Within HSE06 on r2SCAN geometries, an O atom (bonded to 3 Ga; 2.90 Å from the defect) at an O vacancy holding one H (charge -1; as H on metal; the missing O was bonded to 1 In and 2 Ga; nearest metals Ga at 1.7 Å, Ga at 1.9 Å, In at 2.2 Å, In at 3.2 Å and Ga at 3.5 Å) in a-In-Ga-O (cation ratio In:Ga = 1:2) (remark: such values missed their lab check; a learned potential made the glass; the structure isn't a minimum in HSE06; metals trap two of the electrons, and in HSE06 such forms are almost never as stable as charge +1) is found to have a quadrupole coupling C_Q of ¹⁷O of 6.49 MHz.